Computed values

CsNaSe (space group P4/nmm)
functional: r²SCAN+rVV10
relative energy of the half-Heusler form: 257 meV per atom

RhPdP (space group P4/nmm)
functional: DFT (r2SCAN)
relative energy of the half-Heusler form: 62 meV per atom